1. AlB6PSb6 (Imm2): HSE06 hybrid DFT calculated band gap Eg 1.16 eV
2. YIn2AlSb4 (I4/mmm): r2SCAN meta-GGA calculated band gap Eg 0.00 eV
3. C12H12Br12 (P-1): DSH calculated band gap Eg 6.04 eV
4. ordered AlP0.875As0.125 (Fmm2): SCAN0 calculated band gap Eg 3.07 eV